{"formula": "H₂S·2HF", "sg": "#1", "xc": "r2SCAN + SOC", "SOC-induced valence-band spin splitting [meV]": 0.00, "conduction-band spin splitting [meV]": 0.00}
{"formula": "Br9 Fr3 Sb2", "sg": "#164", "xc": "r2SCAN + SOC", "SOC-induced valence-band spin splitting [meV]": 0.00, "valence-band spin-splitting coefficient α [eV Å]": 0.00, "conduction-band spin splitting [meV]": 0.00, "spin-splitting strength α in the conduction band [eV Å]": 0.00}
{"formula": "RbAu(SeO4)2", "sg": "P-1", "xc": "r2SCAN + SOC", "SOC-induced valence-band spin splitting [meV]": 0.00, "valence-band spin-splitting coefficient α [eV Å]": 0.00, "conduction-band spin splitting [meV]": 0.00, "spin-splitting strength α in the conduction band [eV Å]": 0.00}
{"formula": "Ca1 O8 P2 Pd1", "sg": "#147", "xc": "r2SCAN + SOC", "SOC-induced valence-band spin splitting [meV]": 0.00, "valence-band spin-splitting coefficient α [eV Å]": 0.00, "conduction-band spin splitting [meV]": 0.00, "spin-splitting strength α in the conduction band [eV Å]": 0.00}
{"formula": "I4 Li1 Na3", "sg": "#65", "xc": "r2SCAN + SOC", "SOC-induced valence-band spin splitting [meV]": 0.00, "valence-band spin-splitting coefficient α [eV Å]": 0.00, "conduction-band spin splitting [meV]": 0.00, "spin-splitting strength α in the conduction band [eV Å]": 0.00}
{"formula": "I2 N2 Sn1", "sg": "#12", "xc": "r2SCAN + SOC", "SOC-induced valence-band spin splitting [meV]": 0.00, "valence-band spin-splitting coefficient α [eV Å]": 0.00, "conduction-band spin splitting [meV]": 0.00, "spin-splitting strength α in the conduction band [eV Å]": 0.00}
{"formula": "C₄H₈ClCuOS", "sg": "#14", "xc": "r2SCAN + SOC", "SOC-induced valence-band spin splitting [meV]": 0.00, "valence-band spin-splitting coefficient α [eV Å]": 0.00, "conduction-band spin splitting [meV]": 0.00, "spin-splitting strength α in the conduction band [eV Å]": 0.00}
{"formula": "C₃₀H₂₂", "sg": "#2", "xc": "r2SCAN + SOC", "SOC-induced valence-band spin splitting [meV]": 0.00, "valence-band spin-splitting coefficient α [eV Å]": 0.00, "conduction-band spin splitting [meV]": 0.00, "spin-splitting strength α in the conduction band [eV Å]": 0.00}
{"formula": "C30H32N2O8", "sg": "P-1", "xc": "r2SCAN + SOC", "SOC-induced valence-band spin splitting [meV]": 0.00, "valence-band spin-splitting coefficient α [eV Å]": 0.00, "conduction-band spin splitting [meV]": 0.00, "spin-splitting strength α in the conduction band [eV Å]": 0.00}
{"formula": "As3 Cs5 Ge1", "sg": "#62", "xc": "r2SCAN + SOC", "SOC-induced valence-band spin splitting [meV]": 0.00, "valence-band spin-splitting coefficient α [eV Å]": 0.00, "conduction-band spin splitting [meV]": 0.00, "spin-splitting strength α in the conduction band [eV Å]": 0.00}
{"formula": "Ge2 O6 Zr1", "sg": "#15", "xc": "r2SCAN + SOC", "SOC-induced valence-band spin splitting [meV]": 0.00, "valence-band spin-splitting coefficient α [eV Å]": 0.00, "conduction-band spin splitting [meV]": 0.00, "spin-splitting strength α in the conduction band [eV Å]": 0.00}
{"formula": "C15H12BrNO", "sg": "P21", "xc": "r2SCAN + SOC", "SOC-induced valence-band spin splitting [meV]": 0.00, "conduction-band spin splitting [meV]": 0.00}
{"formula": "C5H6O2", "sg": "P212121", "xc": "r2SCAN + SOC", "SOC-induced valence-band spin splitting [meV]": 0.00, "conduction-band spin splitting [meV]": 0.00}
{"formula": "Ba2 Cr1 O5", "sg": "#12", "xc": "r2SCAN + SOC", "SOC-induced valence-band spin splitting [meV]": 0.00, "valence-band spin-splitting coefficient α [eV Å]": 0.00, "conduction-band spin splitting [meV]": 0.00, "spin-splitting strength α in the conduction band [eV Å]": 0.00}
{"formula": "AuInS2", "sg": "R-3m", "xc": "r2SCAN + SOC", "SOC-induced valence-band spin splitting [meV]": 0.00, "valence-band spin-splitting coefficient α [eV Å]": 0.00, "conduction-band spin splitting [meV]": 0.00, "spin-splitting strength α in the conduction band [eV Å]": 0.00}
{"formula": "C₁₃H₁₄N₂O₆S", "sg": "#2", "xc": "r2SCAN + SOC", "SOC-induced valence-band spin splitting [meV]": 0.00, "valence-band spin-splitting coefficient α [eV Å]": 0.00, "conduction-band spin splitting [meV]": 0.00, "spin-splitting strength α in the conduction band [eV Å]": 0.00}
{"formula": "C₁₆H₁₂CdN₁₀S₂", "sg": "#2", "xc": "r2SCAN + SOC", "SOC-induced valence-band spin splitting [meV]": 0.00, "valence-band spin-splitting coefficient α [eV Å]": 0.00, "conduction-band spin splitting [meV]": 0.00, "spin-splitting strength α in the conduction band [eV Å]": 0.00}
{"formula": "Al1 Ca1 H6 Na1", "sg": "#216", "xc": "r2SCAN + SOC", "SOC-induced valence-band spin splitting [meV]": 0.00, "conduction-band spin splitting [meV]": 0.00}
{"formula": "rubidium acetylide (Rb₂C₂)", "sg": "#62", "xc": "r2SCAN + SOC", "SOC-induced valence-band spin splitting [meV]": 0.00, "valence-band spin-splitting coefficient α [eV Å]": 0.00, "conduction-band spin splitting [meV]": 0.00, "spin-splitting strength α in the conduction band [eV Å]": 0.00}
{"formula": "Ag3 F6 I2 Sb1", "sg": "#12", "xc": "r2SCAN + SOC", "SOC-induced valence-band spin splitting [meV]": 0.00, "valence-band spin-splitting coefficient α [eV Å]": 0.00, "conduction-band spin splitting [meV]": 0.00, "spin-splitting strength α in the conduction band [eV Å]": 0.00}
{"formula": "RbK3Tl4Br8", "sg": "R-3m", "xc": "r2SCAN + SOC", "SOC-induced valence-band spin splitting [meV]": 0.00, "valence-band spin-splitting coefficient α [eV Å]": 0.00, "conduction-band spin splitting [meV]": 0.00, "spin-splitting strength α in the conduction band [eV Å]": 0.00}
{"formula": "Ba3 Ga10 Ge1 O20", "sg": "#12", "xc": "r2SCAN + SOC", "SOC-induced valence-band spin splitting [meV]": 0.00, "valence-band spin-splitting coefficient α [eV Å]": 0.00, "conduction-band spin splitting [meV]": 0.00, "spin-splitting strength α in the conduction band [eV Å]": 0.00}
{"formula": "cesium thallium trichloride (CsTlCl₃)", "sg": "#87", "xc": "r2SCAN + SOC", "SOC-induced valence-band spin splitting [meV]": 0.00, "valence-band spin-splitting coefficient α [eV Å]": 0.00, "conduction-band spin splitting [meV]": 0.00, "spin-splitting strength α in the conduction band [eV Å]": 0.00}
{"formula": "MgTiSiO5", "sg": "P1", "xc": "r2SCAN + SOC", "SOC-induced valence-band spin splitting [meV]": 0.00, "conduction-band spin splitting [meV]": 0.00}
{"formula": "Ag1 S2 Y1", "sg": "#62", "xc": "r2SCAN + SOC", "SOC-induced valence-band spin splitting [meV]": 0.00, "valence-band spin-splitting coefficient α [eV Å]": 0.00, "conduction-band spin splitting [meV]": 0.00, "spin-splitting strength α in the conduction band [eV Å]": 0.00}
{"formula": "Ca1 Cd2 F9 Rb3", "sg": "#164", "xc": "r2SCAN + SOC", "SOC-induced valence-band spin splitting [meV]": 0.00, "valence-band spin-splitting coefficient α [eV Å]": 0.00, "conduction-band spin splitting [meV]": 0.00, "spin-splitting strength α in the conduction band [eV Å]": 0.00}
{"formula": "Br4 K1 Rh1", "sg": "#15", "xc": "r2SCAN + SOC", "SOC-induced valence-band spin splitting [meV]": 0.00, "valence-band spin-splitting coefficient α [eV Å]": 0.00, "conduction-band spin splitting [meV]": 0.00, "spin-splitting strength α in the conduction band [eV Å]": 0.00}
{"formula": "In2 Se3 Te1 Tl2", "sg": "#42", "xc": "r2SCAN + SOC", "SOC-induced valence-band spin splitting [meV]": 8, "valence-band spin-splitting coefficient α [eV Å]": 0.36, "conduction-band spin splitting [meV]": 8, "spin-splitting strength α in the conduction band [eV Å]": 0.22}
{"formula": "Ba3 H2 O5 Sc2", "sg": "#139", "xc": "r2SCAN + SOC", "SOC-induced valence-band spin splitting [meV]": 0.00, "valence-band spin-splitting coefficient α [eV Å]": 0.00, "conduction-band spin splitting [meV]": 0.00, "spin-splitting strength α in the conduction band [eV Å]": 0.00}
{"formula": "MgZn3F8", "sg": "Cm", "xc": "r2SCAN + SOC", "SOC-induced valence-band spin splitting [meV]": 1, "conduction-band spin splitting [meV]": 0.00}
{"formula": "C₂₆H₂₂O₁₀", "sg": "#2", "xc": "r2SCAN + SOC", "SOC-induced valence-band spin splitting [meV]": 0.00, "valence-band spin-splitting coefficient α [eV Å]": 0.00, "conduction-band spin splitting [meV]": 0.00, "spin-splitting strength α in the conduction band [eV Å]": 0.00}
{"formula": "F6 In1 K1 Zn1", "sg": "#163", "xc": "r2SCAN + SOC", "SOC-induced valence-band spin splitting [meV]": 0.00, "valence-band spin-splitting coefficient α [eV Å]": 0.00, "conduction-band spin splitting [meV]": 0.00, "spin-splitting strength α in the conduction band [eV Å]": 0.00}